DFT results

According to HSE06 on r2SCAN geometries, an O atom (bonded to 2 In, 1 Ga and 1 Zn; to 1 In, 1 Ga and 1 Zn without the defect; 3.04 Å from the defect) at an O vacancy holding two H (charge 0; as two H on metals; the missing O was bonded to 2 In and 1 Zn; nearest metals In at 2.0 Å, Zn at 2.3 Å, In at 2.4 Å, Ga at 2.8 Å and Ga at 3.4 Å) in In-Ga-Zn oxide (amorphous, 3:2:1 metal atomic ratio) (remark: such values missed their lab check; a learned potential made the glass) has a ¹⁷O quadrupole coupling C_Q (eQV_zz/h) of -3.27 MHz.
At the HSE06 on r2SCAN geometries level, an O atom (bonded to 4 In; 2.89 Å from the defect) at an O vacancy holding two H (charge 0; as two H on metals; the missing O was bonded to 2 In and 2 Ga; nearest metals Ga at 2.1 Å, In at 2.1 Å, Ga at 2.2 Å, In at 2.5 Å and Ga at 3.3 Å) in amorphous In-Ga oxide (In:Ga = 3:1) (remark: such values missed their lab check; a learned potential made the glass) shows a ¹⁷O quadrupole coupling C_Q (eQV_zz/h) of 1.97 MHz.
At the HSE06 on r2SCAN geometries level, an O atom (of a hydroxyl; neighbours Zn at 1.91 Å (which has 4 O), Zn at 2.00 Å (3 O); H at 0.979 Å; 0.98 Å from the defect) at interstitial H (charge -1; as a hydroxyl; nearest metals Zn at 2.5 Å, Zn at 2.6 Å, In at 2.6 Å, In at 2.8 Å and Ga at 2.8 Å) in In-Ga-Zn oxide (amorphous, 2:1:1 metal atomic ratio) (remark: such values missed their lab check; a learned potential made the glass; metals trap two of the electrons, and in HSE06 such forms are almost never as stable as charge +1; includes a lasting rearrangement of the glass) shows a ¹⁷O quadrupole coupling C_Q (eQV_zz/h) of -5.98 MHz and a quadrupolar asymmetry parameter ηQ of 0.70.
According to r2SCAN, an O atom (bonded to 1 In and 3 Zn; 3.29 Å from the defect) at interstitial H (charge +1; as a hydroxyl; nearest metals In at 2.5 Å, In at 2.7 Å, In at 2.8 Å, Zn at 2.8 Å and In at 2.9 Å) in In-Ga-Zn oxide (amorphous, 2:1:2 metal atomic ratio) (remark: such values missed their lab check; a learned potential made the glass; includes a lasting rearrangement of the glass) has a ¹⁷O quadrupole coupling C_Q (eQV_zz/h) of -3.32 MHz and a quadrupolar asymmetry parameter ηQ of 0.79.
According to LAK on r2SCAN geometries, an O atom (bonded to 2 In and 2 Zn; 2.65 Å from the defect) at an O vacancy holding two H (charge +2; as one H on metal and a hydroxyl; the missing O was bonded to 1 In and 3 Zn; nearest metals Zn at 2.0 Å, Zn at 2.0 Å, In at 2.1 Å, Zn at 2.4 Å and Zn at 3.6 Å) in In-Ga-Zn oxide (amorphous, 1:1:2 metal atomic ratio) (remark: such values missed their lab check; a learned potential made the glass) has a ¹⁷O quadrupole coupling C_Q (eQV_zz/h) of 2.43 MHz.
According to LAK on r2SCAN geometries, an O atom (bonded to 1 Ga and 2 Zn; 2.53 Å from the defect) at interstitial H (charge -1; as H on metal; nearest metals Ga at 1.5 Å, Zn at 2.3 Å, Ga at 2.5 Å, Ga at 2.9 Å and Zn at 3.0 Å) in InGaZnO4 in the amorphous phase (remark: such values missed their lab check; a learned potential made the glass; the structure isn't a minimum in HSE06; usually not the lowest form at this charge; the sign means little, as η is near 1) has a ¹⁷O quadrupole coupling C_Q (eQV_zz/h) of -4.15 MHz.
According to HSE06 on r2SCAN geometries, an O atom (bonded to 1 In and 2 Ga at 1.85 to 2.17 Å) in In-Ga-Zn oxide (amorphous, 2:3:1 metal atomic ratio) (defect-free, melt-quenched sample 2) (remark: such values missed their lab check; a learned potential made the glass) has a ¹⁷O quadrupole coupling C_Q (eQV_zz/h) of 5.52 MHz.
At the r2SCAN level, an O atom (bonded to 3 Ga; 2.02 Å from the defect) at an O vacancy holding one H (charge +1; as H on metal; the missing O was bonded to 3 Ga; nearest metals Ga at 1.7 Å, Ga at 1.9 Å, Ga at 2.1 Å, Ga at 3.3 Å and Ga at 3.4 Å) in Ga2O3 in the amorphous phase (remark: such values missed their lab check; a learned potential made the glass) shows a ¹⁷O quadrupole coupling C_Q (eQV_zz/h) of 5.85 MHz and a quadrupolar asymmetry parameter ηQ of 0.51.